We ran DFT-PBE on CuAu-ordered Ga2SbAs (P-4m2) (-0.8% biaxial strain in the (110) plane) and found that its volume per atom is 26.7 A^3/atom.

We ran GW (G0W0@PBE) on B3 AlSb and found that its calculated direct band gap is 2.393 eV. Experimentally, AlSb (F-43m) has a smallest direct gap of 2.3 eV (zincblende, 0 K, at zone centre).

When a two-dimensional structure of SnGeSe4 is calculated with PET-OMAD-S (machine-learned potential), the minimum optical phonon frequency ω_min at the Γ point (imaginary modes negative) is 63.01 cm⁻¹.

We ran PBE+D3(BJ) on W4S5Se3 (Pm) (ordered, space group Pm, 55% unlike pairs) and found that its volume per atom is 18.4 A^3/atom.

When Ga2AlNSb2 (I-4m2) is calculated with PET-MAD-S 1.6 (machine-learned potential), the E_f is 0.08 eV per atom.

When a two-dimensional structure of Sc2SeTe2 is calculated with GLLB-SC, the electron effective mass m* is 0.49 m_0.

When VGeSi (Fdd2) (uniaxial strain ε = -0.75% along [100]) is calculated with DFT (LDA), the N(E) within ~0.2 eV of E_F is 0.576 states/eV per atom.

When Ba2BiNbO6 (P4/mmm) (at p = 2.5 GPa) is calculated with DFT-PBEsol, the volume per atom is 15.3 A^3/atom.

We ran SevenNet-0 (machine-learned potential) on KNaP2O6 (R3) and found that its bulk elastic modulus is 42 GPa.

When Li2Co5Si4O14 (P-1) is calculated with PBE+U, the unit-cell parameter a is 5.447 Å, the b is 7.502 Å and the unit cell dimension c is 8.003 Å.

When chalcopyrite CuGaSe2 (I-42d) is calculated with DFT-PBE, the unit-cell parameter a is 5.672 Å, the unit cell dimension c is 11.26 Å, the mass density is 5.339 g/cm³, the average nearest-neighbor distance ⟨d_NN⟩ is 2.440 Å, the d_min(Ga–first shell) is 2.471 Å and the longest Ga–X distance (X = first-shell neighbor) is 2.471 Å. When it is measured, a = 5.61 Å (chalcopyrite, 300 K) and the density is 5.56 g/cm³ (chalcopyrite).

We ran DFT (LDA) on Ni3CuSn2 (P-6m2) and found that its N(E) within ~0.2 eV of E_F is 0.435 states/eV per atom.

When NbRe3 (Cmmm) is calculated with TPSS, the N(E) within ~0.2 eV of E_F is 0.942 states/eV per atom and the average Fermi velocity is 5.382 10⁵ m/s.

We ran DFT-PBEsol on LiBO2 (P21/c) (remark: doubtful) and found that its harmonic average of the effective mass of holes over crystal directions is 2.141 m_0.

When Be3HgS2Te2 (R3m) is calculated with DFT-PBE (remark: doubtful), the ⟨ε_∞⟩ is 7.646.

We ran LAK on AuPb2Sn2 (Ccc2) (remark: doubtful: it includes the strain energy of another functional's geometry) and found that its E_f is 0.12 eV per atom.